Within r2SCAN meta-GGA, B on Ga's site next to interstitial H in zinc-blende GaAs [F-43m] (charge +1, atom: Ga with 1 H at 1.92 Å and 3 As at 2.39 to 2.40 Å, 1.9 Å from the defect) is found to have a Ga Bader charge q (ground state) of 0.65 e and a change in Ga Bader charge relative to the perfect crystal of -0.02 e.
Within r2SCAN on r2SCAN+rVV10 geometries, a surface Ga atom (bonded to 3 O, and to O of the adsorbate; 1.3 Å below the adsorbate-free surface's top heavy atom) beside reacted hexafluoroacetylacetone (enol) (split into C5HF6O2 (on Ga) and H (on O)) on a-InGaZnO4 (6.9 OH/nm²) (0.86 nm⁻² coverage) (remark: one small patch, and a learned potential made the glass; the surface is metastable, as it has a lower form; other products may be lower) is found to have a ground-state QTAIM charge of Ga of 1.92 e and a final-state Bader charge of Ga, including the core-hole charge of 2.31 e.
Within r2SCAN meta-GGA, substitutional nitrogen on the oxygen site in β-gallium oxide (charge +1, on the O site with 3 Ga at 1.84 to 1.94 Å, atom: Ga with 3 O at 1.83 to 1.87 Å and 1 N at 1.96 Å, 2.0 Å from the defect) is found to have a Ga Bader charge q (ground state) of 1.84 e and a change in Ga Bader charge relative to the perfect crystal of -0.07 e.
The complex formed by substitutional fluorine on the nitrogen site and substitutional oxygen on the nitrogen site in GaN (gallium nitride) (net charge +1 e) was studied in r2SCAN meta-GGA, where its Ga Bader charge (one atom, 3.8 Å from the defect center) equals 1.66 e, its average partial charge from Bader analysis of 2 nitrogen atoms 4.0 Å away from the defect center equals -1.60 e, its Ga Bader charge (one atom, 4.4 Å from the defect center) equals 1.63 e, its average partial charge from Bader analysis of 2 nitrogen atoms 4.4 Å away from the defect center equals -1.61 e, its Ga Bader charge (one atom, 4.7 Å from the defect center) equals 1.63 e and its N Bader charge (one atom, 4.9 Å from the defect center) equals -1.61 e.